Computed values

Task: estimate the HSE06 on r2SCAN geometries result for an O atom (bonded to 2 Ga and 1 Zn; 3.09 Å from the defect) at an O vacancy holding one H (charge +1; as H on metal; the missing O was bonded to 1 In, 1 Ga and 1 Zn; nearest metals Ga at 1.8 Å, Zn at 1.9 Å, In at 2.2 Å, Zn at 3.2 Å and Ga at 3.2 Å) in amorphous InGaZnO$_{4}$ generated with a cooling rate of 270 K/ps (remark: such values missed their lab check; a learned potential made the glass).
Answer: electric quadrupole coupling constant C_Q of the O-17 nucleus 4.00 MHz